With HSE06 on r²SCAN geometries, we obtain for an O vacancy holding one H (charge 0; as H on metal; the missing O was bonded to 1 In, 1 Ga and 2 Zn; nearest metals Ga at 2.0 Å, In at 2.1 Å, Zn at 2.1 Å, Ga at 2.9 Å and Zn at 3.3 Å) in amorphous phase of InGaZnO4 (3 K/ps quench) (remark: not checked against measurements; a learned potential made the glass; this form is never the stable one in HSE06) an In, Ga and H hyperfine-induced ESR width (SD of the full spectrum about its centre) of 87.9 mT, a standard deviation σ of the entire In, Ga and H hyperfine pattern in ESR after removing the nucleus with the largest contribution of 48.6 mT and a participation ratio (PR) of the spin density as a fraction of a roughly 170-atom cell of 0.043.